Task: estimate the DFT (r2SCAN) result for Nb7Cr (Cmmm).
Answer: average DOS within approximately ±0.2 eV of the Fermi level 1.307 states/eV per atom

Task: estimate the PBEsol+D3(BJ) result for cubic perovskite HgCsF3 (-1.2% isotropic strain within the (111) plane).
Answer: calculated E_g^dir 3.157 eV

Q: What does hybrid DFT (HSE06) give for PtNiTa6 (Pm-3, cubic)?
A: The average DOS within approximately ±0.2 eV of the Fermi level is 0.685 states/eV per atom.

Task: estimate the hybrid DFT (HSE06) result for CuRuHf2 (Fm-3m, cubic) (+1.6% strain applied along the [110] axis).
Answer: average volume per atom 17 A^3/atom

Task: estimate the DFT-PBEsol result for Cd2NaCsP2 (P-3m1, trigonal) (remark: without LO-TO splitting).
Answer: ω_max(Γ) 272 1/cm

Task: estimate the r2SCAN+D3(BJ) result for PdCaF6 (Fm-3m, cubic) (+3% isotropic strain within the (111) plane).
Answer: total (electronic + ionic) dielectric constant 5

Task: estimate the SevenNet-0 (machine-learned potential) result for Zn2Ir (Fm-3m, cubic).
Answer: average volume per atom 18 A^3/atom

Q: What does rVV10 give for AlGaTe3 (Cmc21, orthorhombic)?
A: The ΔE_f is -0.3 eV per atom.

Task: estimate the DFT-PBEsol result for Al6VHf (P4/mmm, tetragonal).
Answer: ΔE_f -0.3 eV per atom

Task: estimate the EAM (force field) result for Mo2Co3Ag (P-6m2).
Answer: bulk modulus B_0 126 GPa

Task: estimate the DFT (LDA) result for Nb4S3Se5 (P3m1, trigonal) (-1.2% strain applied along the [1-100] axis).
Answer: average DOS within approximately ±0.4 eV of the Fermi level 0.740 states/eV per atom

Q: What does PET-OMat-S (machine-learned potential) give for RhFeBaP2 (I-4m2, tetragonal) (-0.5% strain applied along the [001] axis)?
A: The wavenumber of the lowest-lying optical phonon at the Brillouin zone centre (negative if imaginary) is 82.94 1/cm.

Task: estimate the DFT (r2SCAN) result for Al2AgCuBr8 (C2, monoclinic).
Answer: m_e* 0.38 m_0

Q: What does PET-OMAD-S (machine-learned potential) give for MgIr2Ga (P4/mmm) (+1.5% biaxial strain in the (100) plane)?
A: The strain-induced change in total energy is 6.701 meV/atom and the average in-plane stress (tensile positive) is 4.960 GPa.

Q: What does HSEsol give for chi-Co3W (-3% isotropic strain within the (0001) plane) (remark: doubtful)?
A: The strain-induced change in total energy is 48.48 meV/atom and the average in-plane stress (tensile positive) is -24.88 GPa.

Q: What does PET-OMAD-S (machine-learned potential) give for InY3N (Pm-3m, cubic)?
A: The ΔE_f is -1.1 eV per atom.

When unstrained CoSi (P213) is measured, the density is 6.57 g/cm³.
Q: What does DFT (r2SCAN) give for B20 CoSi (P213) (+2.4% uniaxial strain along [110])?
A: The mass density is 6.788 g cm⁻³, the mean nearest-neighbour (NN) spacing is 2.293 angstrom, the d_min(Si–first shell) is 2.282 angstrom, the maximum distance from Si to its first-shell neighbors is 2.772 angstrom and the avg. transverse strain ε_T is -0.623 %.

Q: What does Stillinger-Weber (force field) give for Hg5S3SeTe (R3m)?
A: The wavenumber of the lowest-lying optical phonon at the Brillouin zone centre (negative if imaginary) is 26.57 1/cm.

Q: What does PBEsol+D3(BJ) give for Cs3H2F (Immm) (+0.75% biaxial strain in the (001) plane)?
A: The strain-induced change in total energy is 0.311 meV/atom and the average in-plane stress (tensile positive) is 0.239 GPa.

Task: estimate the N12 result for BeCaBaSb2 (Cmc21, orthorhombic).
Answer: wavenumber of the lowest-lying optical phonon at the Brillouin zone centre (negative if imaginary) 50.69 1/cm

Task: estimate the DFT (r2SCAN) result for Zr2RuGe (P21/m) (on the lattice of Zr2CoGe).
Answer: mean nearest-neighbour (NN) spacing 2.600 angstrom and mean bond length between the Ru site and its 9 nearest neighbours 2.720 angstrom

Q: What does SevenNet-0 (machine-learned potential) give for CoPtW2P4 (P-3m1) (remark: doubtful: it relaxed to a cell whose proportions differ from the given one's by over 8%)?
A: The ΔE_f is -0.4 eV per atom.

Q: What does DFT (LDA) give for SnGa2Ni2 (P-3m1, trigonal) (-1.5% isotropic strain within the (0001) plane) (remark: doubtful)?
A: The strain-induced change in total energy is 5.101 meV/atom.

As measured, WO3 (rhombic, Pbcn) at ambient pressure has a density of 7.16 g/cm³.
Q: What does hybrid DFT (HSE06) give for WO3 (Pbcn) (at 9 GPa)?
A: The a-axis length is 7.161 angstrom, the unit cell dimension b is 7.477 angstrom, the c-axis length is 7.249 angstrom, the mass density is 7.935 g cm⁻³ and the volume change is -12.13 %.

Task: estimate the PET-MAD-S 1.6 (machine-learned potential) result for AlV (Pmma, orthorhombic).
Answer: ΔE_f -0.2 eV per atom

Task: estimate the PET-OMAD-S (machine-learned potential) result for Ir2GeSb (Pmc21, orthorhombic).
Answer: average volume per atom 17 A^3/atom

Task: estimate the DFT (LDA) result for Sn3Co6V2Ti (Immm, orthorhombic) (pressure: 8 GPa).
Answer: average DOS within approximately ±0.4 eV of the Fermi level 1.137 states/eV per atom, electron spin polarization in an energy window around E_F 1.52 % and highest spin moment of any atom 0.843 μB

Q: What does DFT (r2SCAN) give for Sn4CdSeTe4 (I4mm, tetragonal)?
A: The mass density is 6.398 g cm⁻³, the mean nearest-neighbour (NN) spacing is 3.034 angstrom, the a-axis length is 4.426 angstrom, the c-axis length is 31.17 angstrom and the mean bond length between the Cd site and its 6 nearest neighbours is 3.107 angstrom.

Task: estimate the optB88-vdW result for WNb2Si6 (C222, orthorhombic).
Answer: ΔE_f -0.3 eV per atom

Task: estimate the r2SCAN+D3(BJ)-ATM result for AlSc2Rb3Sb3H3 (R3, rhombohedral).
Answer: ΔE_f -0.6 eV per atom

Q: What does DFT (r2SCAN) give for SrLa2SnO6 (R3)?
A: The wavenumber of the lowest-lying optical phonon at the Brillouin zone centre (negative if imaginary) is 106.2 1/cm, the mean electronic dielectric constant ε_∞ is 4.010, the polarization-averaged long-wavelength refractive index is 2.002 and the n_e − n_o is -0.065.

Q: What does r2SCAN+D3(BJ)-ATM give for In5B2NSb6 (R3m) (remark: doubtful: it includes the strain energy of another functional's geometry)?
A: The ΔE_f is 0.2 eV per atom.